First-principles data

* SrCo2As2 (space group I4/mmm): r²SCAN CIELAB chroma 4, lightness L* 72, colour coordinate a* -1, b* 4, lowest plasma energy ħω_p over all polarisations 2.70 eV, E_p,mid/E_p,max of the three principal plasma energies 0.71